First-principles data

Task: estimate the r²SCAN result for a Zn atom (neighbours O at 1.93, 1.99 and 1.99 Å; nearest metal Zn at 2.83 Å; 1.96 Å from the defect) at an O vacancy (charge +1; the missing O was bonded to 1 In and 2 Zn; nearest metals Zn at 1.7 Å, Zn at 2.0 Å, In at 2.4 Å, In at 3.4 Å and Zn at 3.6 Å) in non-crystalline In-Zn oxide of metal composition In:Zn = 1:1 (remark: not checked against measurements; a learned potential made the glass; the structure isn't a minimum in HSE06; it may ionize in a larger cell; the isotropic part lacks core polarization; this form is never the stable one in HSE06).
Answer: ⁶⁷Zn isotropic hf coupling 175 MHz, smallest-magnitude ⁶⁷Zn A-tensor principal component 165 MHz, ⁶⁷Zn HFC tensor principal value of intermediate magnitude 168 MHz and zinc-67 principal hyperfine parameter A of largest magnitude 192 MHz

Q: What does r²SCAN give for a Zn atom (neighbours O at 1.94, 2.01 and 2.35 Å; nearest metal Zn at 2.74 Å; 2.86 Å from the defect) with the most spin in its sphere at an O vacancy holding one H (charge 0; as H on metal; the missing O was bonded to 1 Ga and 3 Zn; nearest metals Ga at 1.9 Å, Zn at 2.4 Å, Zn at 2.6 Å, Ga at 2.8 Å and Zn at 2.9 Å) in non-crystalline Ga-Zn oxide of metal composition Ga:Zn = 1:1 (remark: not checked against measurements; a learned potential made the glass; the isotropic part lacks core polarization; this form is never the stable one in HSE06)?
A: The ⁶⁷Zn isotropic hf coupling is 340 MHz, the smallest-magnitude ⁶⁷Zn A-tensor principal component is 329 MHz, the ⁶⁷Zn HFC tensor principal value of intermediate magnitude is 333 MHz and the zinc-67 principal hyperfine parameter A of largest magnitude is 357 MHz.

Task: estimate the LAK on r2SCAN geometries result for a Zn atom (neighbours O at 1.89, 1.93 and 1.97 Å; nearest metal Zn at 2.77 Å; 2.26 Å from the defect) at an O vacancy (charge +1; the missing O was bonded to 2 In and 2 Zn; nearest metals In at 2.0 Å, Zn at 2.3 Å, Zn at 2.5 Å, In at 2.7 Å and Zn at 3.2 Å) in non-crystalline In-Zn oxide of metal composition In:Zn = 1:2 (remark: not checked against measurements; a learned potential made the glass; it may ionize in a larger cell; the isotropic part lacks core polarization; this form is never the stable one in HSE06).
Answer: ⁶⁷Zn isotropic hf coupling 86.0 MHz, smallest-magnitude ⁶⁷Zn A-tensor principal component 77.0 MHz, ⁶⁷Zn HFC tensor principal value of intermediate magnitude 80.0 MHz and zinc-67 principal hyperfine parameter A of largest magnitude 101 MHz

Q: What does r²SCAN give for a Zn atom (neighbours O at 1.90, 2.01, 2.02 and 2.05 Å; H at 1.71 Å; nearest metal Zn at 2.88 Å; 1.71 Å from the defect) at an O vacancy holding two H (charge +1; as two H on metals; the missing O was bonded to 2 In and 1 Ga; nearest metals Ga at 1.7 Å, In at 2.1 Å, Zn at 3.1 Å, In at 3.3 Å and Zn at 3.3 Å) in amorphous multicomponent oxide with In, Ga and Zn cations in a mole ratio of 5:1:6 (remark: a learned potential made the glass; the structure isn't a minimum in HSE06; the isotropic part lacks core polarization; this form is never the stable one in HSE06)?
A: The ⁶⁷Zn isotropic hf coupling is -66.7 MHz, the smallest-magnitude ⁶⁷Zn A-tensor principal component is -44.5 MHz, the ⁶⁷Zn HFC tensor principal value of intermediate magnitude is -67.2 MHz and the zinc-67 principal hyperfine parameter A of largest magnitude is -88.3 MHz.

Q: What does r²SCAN give for a Zn atom (neighbours O at 1.90, 1.94, 2.02 and 2.15 Å; nearest metal Zn at 2.78 Å; 1.58 Å from the defect) at an O vacancy (charge +1; the missing O was bonded to 2 Ga and 2 Zn; nearest metals Zn at 1.6 Å, Ga at 1.8 Å, Ga at 2.3 Å, Zn at 2.4 Å and Ga at 3.4 Å) in amorphous multicomponent oxide with In, Ga and Zn cations in a mole ratio of 1:3:2 (remark: not checked against measurements; a learned potential made the glass; the isotropic part lacks core polarization; this form is never the stable one in HSE06)?
A: The ⁶⁷Zn isotropic hf coupling is 51.1 MHz, the smallest-magnitude ⁶⁷Zn A-tensor principal component is 45.1 MHz, the ⁶⁷Zn HFC tensor principal value of intermediate magnitude is 46.9 MHz and the zinc-67 principal hyperfine parameter A of largest magnitude is 61.4 MHz.

Q: What does LAK on r2SCAN geometries give for a Zn atom (neighbours O at 1.84, 1.85 and 1.93 Å; nearest metal Zn at 2.78 Å; 4.46 Å from the defect) at an O vacancy (charge +1; the missing O was bonded to 5 Zn; nearest metals Zn at 2.2 Å, Zn at 2.2 Å, Zn at 2.3 Å, Zn at 2.4 Å and Zn at 2.7 Å) in non-crystalline Ga-Zn oxide of metal composition Ga:Zn = 1:5 (remark: not checked against measurements; a learned potential made the glass; it may ionize in a larger cell; the isotropic part lacks core polarization; this form is never the stable one in HSE06)?
A: The ⁶⁷Zn isotropic hf coupling is 12.5 MHz, the smallest-magnitude ⁶⁷Zn A-tensor principal component is 11.3 MHz, the ⁶⁷Zn HFC tensor principal value of intermediate magnitude is 12.4 MHz and the zinc-67 principal hyperfine parameter A of largest magnitude is 13.7 MHz.

Q: What does HSE06 on r2SCAN geometries give for a Zn atom (neighbours O at 1.93, 1.98, 2.01 and 2.11 Å; H at 1.67 Å; nearest metal In at 2.95 Å; 1.67 Å from the defect) at interstitial H (charge 0; as H on metal; nearest metals Zn at 1.7 Å, Zn at 1.7 Å, Zn at 2.4 Å, Zn at 2.5 Å and Zn at 2.9 Å) in non-crystalline In-Zn oxide of metal composition In:Zn = 1:5 (remark: a learned potential made the glass; the structure isn't a minimum in HSE06; the isotropic part lacks core polarization; this form is never the stable one in HSE06)?
A: The ⁶⁷Zn isotropic hf coupling is -53.7 MHz, the smallest-magnitude ⁶⁷Zn A-tensor principal component is -33.1 MHz, the ⁶⁷Zn HFC tensor principal value of intermediate magnitude is -59.6 MHz and the zinc-67 principal hyperfine parameter A of largest magnitude is -68.5 MHz.

Q: What does LAK on r2SCAN geometries give for a Zn atom (neighbours O at 1.97, 1.98, 2.04 and 2.11 Å; H at 1.69 Å; nearest metal Zn at 2.93 Å; 1.69 Å from the defect) at interstitial H (charge 0; as H on metal; nearest metals Zn at 1.7 Å, In at 2.2 Å, Zn at 2.5 Å, Ga at 2.8 Å and In at 3.1 Å) in reduced-density amorphous InGaZnO$_4$ (ρ = 5.24 g cm⁻³) (remark: a learned potential made the glass; the structure isn't a minimum in HSE06; the isotropic part lacks core polarization; this form is never the stable one in HSE06)?
A: The ⁶⁷Zn isotropic hf coupling is -59.2 MHz, the smallest-magnitude ⁶⁷Zn A-tensor principal component is -37.3 MHz, the ⁶⁷Zn HFC tensor principal value of intermediate magnitude is -60.7 MHz and the zinc-67 principal hyperfine parameter A of largest magnitude is -79.8 MHz.

Task: estimate the r²SCAN result for a Zn atom (neighbours O at 1.91, 1.94 and 1.95 Å; nearest metal Ga at 3.03 Å; 2.52 Å from the defect) at an O vacancy holding one H (charge 0; as H on metal; the missing O was bonded to 1 In and 2 Zn; nearest metals Zn at 1.8 Å, In at 2.2 Å, Zn at 2.5 Å, Zn at 2.8 Å and Zn at 3.0 Å) in amorphous In-Ga-Zn oxide (In:Ga:Zn = 1:3:6) (remark: not checked against measurements; a learned potential made the glass; it may ionize in a larger cell; the isotropic part lacks core polarization; this form is never the stable one in HSE06).
Answer: ⁶⁷Zn isotropic hf coupling 124 MHz, smallest-magnitude ⁶⁷Zn A-tensor principal component 117 MHz, ⁶⁷Zn HFC tensor principal value of intermediate magnitude 119 MHz and zinc-67 principal hyperfine parameter A of largest magnitude 135 MHz

Task: estimate the LAK on r2SCAN geometries result for a Zn atom (neighbours O at 1.85, 1.86 and 1.98 Å; nearest metal Zn at 2.89 Å; 4.55 Å from the defect) at an O vacancy (charge +1; the missing O was bonded to 1 Ga and 2 Zn; nearest metals Zn at 1.7 Å, Ga at 1.9 Å, Zn at 2.5 Å, Zn at 3.4 Å and Zn at 3.4 Å) in amorphous Ga-Zn oxide (Ga:Zn = 1:2) (remark: not checked against measurements; a learned potential made the glass; the isotropic part lacks core polarization; this form is never the stable one in HSE06).
Answer: ⁶⁷Zn isotropic hf coupling 9.9 MHz, smallest-magnitude ⁶⁷Zn A-tensor principal component 9.3 MHz, ⁶⁷Zn HFC tensor principal value of intermediate magnitude 9.6 MHz and zinc-67 principal hyperfine parameter A of largest magnitude 11.0 MHz

Q: What does HSE06 on r2SCAN geometries give for a Zn atom (neighbours O at 1.96, 1.97, 2.00 and 2.04 Å; nearest metal Zn at 2.71 Å; 4.6 Å from the defect) at an O vacancy (charge +1; the missing O was bonded to 2 In and 1 Ga; nearest metals In at 1.9 Å, Ga at 2.2 Å, In at 2.2 Å, Zn at 3.8 Å and In at 3.9 Å) in amorphous multicomponent oxide with In, Ga and Zn cations in a mole ratio of 2:1:1 (remark: not checked against measurements; a learned potential made the glass; the isotropic part lacks core polarization; this form is never the stable one in HSE06)?
A: The ⁶⁷Zn isotropic hf coupling is 5.1 MHz, the smallest-magnitude ⁶⁷Zn A-tensor principal component is 4.6 MHz, the ⁶⁷Zn HFC tensor principal value of intermediate magnitude is 4.7 MHz and the zinc-67 principal hyperfine parameter A of largest magnitude is 6.0 MHz.

Task: estimate the HSE06 on r2SCAN geometries result for a Zn atom (neighbours O at 1.91, 1.91, 1.95 and 2.48 Å; nearest metal Ga at 3.02 Å; 4.51 Å from the defect) at an O vacancy (charge +1; the missing O was bonded to 3 Ga; nearest metals Ga at 1.7 Å, Ga at 1.8 Å, Ga at 2.3 Å, Ga at 3.4 Å and Ga at 3.4 Å) in amorphous Ga-Zn oxide (Ga:Zn = 5:1) (remark: not checked against measurements; a learned potential made the glass; the isotropic part lacks core polarization; this form is never the stable one in HSE06).
Answer: ⁶⁷Zn isotropic hf coupling 10.8 MHz, smallest-magnitude ⁶⁷Zn A-tensor principal component 9.7 MHz, ⁶⁷Zn HFC tensor principal value of intermediate magnitude 10.6 MHz and zinc-67 principal hyperfine parameter A of largest magnitude 12.0 MHz